Simulation summary

Task: estimate the HSE06 result for NiCu₂SiO₄ (space group No. 10) (-1.6% uniaxial strain along [001]).
Answer: lowest optical phonon at the zone centre (negative if imaginary) 106.9 cm⁻¹